baddeleyite-type HfO₂, pair made of Ti at the Hf position and Ba at the Hf position (TiHf–BaHf), charge -1, spin 1/2, about C1 symmetry, nucleus: Hf with 7 O at 2.04 to 2.20 Å, 2.15 Å from the atom with the most spin by DD-PBE0 on HSE06 geometries (remark: this charge is never the stable one; the isotropic part lacks core polarization) => isotropic hyperfine coupling constant of ¹⁷⁷Hf -10.8 MHz, ¹⁷⁷Hf anisotropic hyperfine parameter b (A∥ = a + 2b) -0.57 MHz
HfZrO₄ in Pc, pair made of a vacancy on the O sublattice and W at the Hf position (VO–WHf), polar orthorhombic phase, Hf and Zr in alternate (001) planes, charge 0, spin 1, on the O site with 2 Hf and 2 Zr at a mean 2.19 Å, about C1 symmetry, nucleus: Hf with 7 O at 2.05 to 2.25 Å, 3.49 Å from the atom with the most spin by r²SCAN on HSE06 geometries (remark: hardly checked against measurements for such a metal; the isotropic part lacks core polarization) => isotropic hyperfine coupling constant of ¹⁷⁷Hf 7.18 MHz, ¹⁷⁷Hf anisotropic hyperfine parameter b (A∥ = a + 2b) 0.39 MHz